XeF2 bound to hydroxylated monoclinic HfO2(001), areal density of bridging OH 7.6/nm², coverage 0.95 × 10¹⁴ cm⁻², molecular state / r2SCAN+rVV10 (remark: at best metastable, as a reacted form is lower in r2SCAN+rVV10) / min. d(F–Hf), adsorbate F to surface Hf 2.35 Å / largest change in Xe–F bond distance upon adsorption 0.089 Å